First-principles data

We ran PBEsol on monoclinic TiRhCu in No. 15 (remark: without LO-TO splitting) and found that its highest phonon wavenumber at q = 0 (without LO–TO splitting) is 288 1/cm.